When BAs (F-43m) is measured, the smallest direct gap is 4.12 eV (298 K, ellipsometry). Within PBE+D3, cubic BAs (F-43m) is found to have a calculated lowest direct bandgap of 3.267 eV.